First-principles data

r²SCAN+U run on Zn₃CoAl₈O₁₆ [P4̄m2] finished: magnetic moment per atom = 0.00 μB per atom
r²SCAN+rVV10 run on C₆H₁₈O₆P₃RuS₆ [C2/c] finished: magnetic moment per atom = 0.03 μB per atom
r²SCAN run on Ba₃SrPt₂O₉ [P3̄m1] finished: magnetic moment per atom = 0.13 μB per atom
r²SCAN run on MnGaCr₄S₈ [F4̄3m] finished: magnetic moment per atom = 0.54 μB per atom
r²SCAN run on Pu₂HfH₆ [Immm] finished: magnetic moment per atom = 0.00 μB per atom
r²SCAN+U run on TlIn₂PuI₆ [R3] finished: magnetic moment per atom = 0.50 μB per atom
r²SCAN run on VRu₄Ge₃ [I4/mmm] finished: magnetic moment per atom = 0.00 μB per atom
r²SCAN run on K3Sr2TcO6 [C2/m] finished: magnetic moment per atom = 0.00 μB per atom
r²SCAN+rVV10 run on IrN₂Cl₄ [P1̄] finished: magnetic moment per atom = 0.00 μB per atom
r²SCAN run on V₄C₂PS [P6̄m2] finished: magnetic moment per atom = 0.02 μB per atom
r²SCAN run on Nb₂V₄Fe₃N₃ [C2/c] finished: magnetic moment per atom = 0.00 μB per atom
r²SCAN run on Ti₆IrP₂ [P6̄2m] finished: magnetic moment per atom = 0.00 μB per atom
r²SCAN run on MnRh6Ir [P4/mmm] finished: magnetic moment per atom = 0.00 μB per atom
r²SCAN+U run on KPaVO₄ [Imma] finished: magnetic moment per atom = 0.00 μB per atom
r²SCAN+rVV10 run on Rb₂VTeSe₂ [C2/m] finished: magnetic moment per atom = 0.00 μB per atom
r²SCAN+U run on LaPuO₅ [C2/c] finished: magnetic moment per atom = 0.00 μB per atom
r²SCAN run on LiLu₂OsO₆ [P2₁/c] finished: magnetic moment per atom = 0.00 μB per atom
r²SCAN+rVV10 run on FePd₂Te₆ [C2/m] finished: magnetic moment per atom = 0.00 μB per atom
r²SCAN+rVV10 run on Cs₃BiPu₂Te₆ [C2/m] finished: magnetic moment per atom = 0.00 μB per atom
r²SCAN run on Mn₃As [Cmcm] finished: magnetic moment per atom = 0.00 μB per atom
r²SCAN+U run on LiVHP₃O₁₀ [P2/c] finished: magnetic moment per atom = 0.12 μB per atom
r²SCAN+U+rVV10 run on Ni2RhI6 [C2/m] finished: magnetic moment per atom = 0.00 μB per atom
r²SCAN+U run on CrVMoO₇ [P1̄] finished: magnetic moment per atom = 0.00 μB per atom
r²SCAN run on Zr₂CoGa₃ [Cm] finished: magnetic moment per atom = 0.00 μB per atom
r²SCAN run on Ca₂LaPt [Cmcm] finished: magnetic moment per atom = 0.13 μB per atom
r²SCAN run on V₃Pd₄ [P6/mmm] finished: magnetic moment per atom = 0.00 μB per atom
r²SCAN run on Ba2RhPt3In4 [P-4m2] finished: magnetic moment per atom = 0.03 μB per atom
r²SCAN run on Ti₄Fe₅Ga [P4/mmm] finished: magnetic moment per atom = 0.00 μB per atom
r²SCAN run on RbRhF₅ [Imma] finished: magnetic moment per atom = 0.00 μB per atom
r²SCAN run on Mn₇Fe₃ [P2₁] finished: magnetic moment per atom = 1.05 μB per atom
r²SCAN+rVV10 run on Ti₃VS₈ [R3̄m] finished: magnetic moment per atom = 0.00 μB per atom
r²SCAN+U run on SrCrSn₂F₈ [Pmmm] finished: magnetic moment per atom = 0.00 μB per atom